{"compound": "Sr2Au9Zn3", "space_group": "C222", "method": "r2SCAN", "plasma energy [eV]": 4.83, "RMS Fermi velocity [×10⁵ m/s]": 8.45, "ρ0λ product [×10⁻¹⁶ Ω m²]": 19.1, "plasma frequency along the direction where it is lowest [eV]": 4.74, "largest principal value of ωp [eV]": 4.90, "electrical resistivity times electron mean free path (ρ·λ) for transport along the best axis [×10⁻¹⁶ Ω m²]": 18.9}
{"compound": "RaPt2S4", "space_group": "P21/m", "method": "r2SCAN", "mean Ra Bader volume [Å^3]": 30.4, "mean Pt Bader volume [Å^3]": 21.8, "mean S Bader volume [Å^3]": 22.3}
{"compound": "FrYCdS3", "space_group": "Cmcm", "method": "r2SCAN+rVV10", "mean Fr Bader volume [Å^3]": 41.3, "mean Y Bader volume [Å^3]": 14.6, "mean Cd Bader volume [Å^3]": 18.6, "mean S Bader volume [Å^3]": 32.9}
{"compound": "KNpSnBr6", "space_group": "P-31c", "method": "r2SCAN+U", "width of the fully spin-polarized energy window below the VBM [eV]": 0.58, "opposite-spin conduction band edge above the CBM [eV]": 0.63}